hybrid DFT (HSE06) run on Si dangling bond (three C back bonds) near the interface of SiO2 with the polar faces of 4H-SiC, 0.8 Å into the 4H-SiC from interface 1, the Si face, (0001), of 4H-SiC against SiO2 (remark: one site in one model; this method failed its lab check) finished: transition level above valence band of 4H-SiC (+1/0) = 1.72 eV, transition level below conduction band of 4H-SiC (+1/0) = 1.41 eV, transition level above valence band of amorphous SiO2 (+1/0) = 3.90 eV, transition level below conduction band of amorphous SiO2 (+1/0) = 3.58 eV, transition level above valence band of 4H-SiC (0/-1) = 3.05 eV, transition level below conduction band of 4H-SiC (0/-1) = 0.08 eV
HISS run on a C dangling bond (backed by three Si) near the interface of Al2O3 on 4H-SiC(0001), 1.1 Å into the 4H-SiC from interface 2, the C face, (000-1), of 4H-SiC against Al2O3 (remark: one site in one model; the same calculation in HSE06 failed its lab check) finished: transition level above valence band of 4H-SiC (0/-1) = 1.71 eV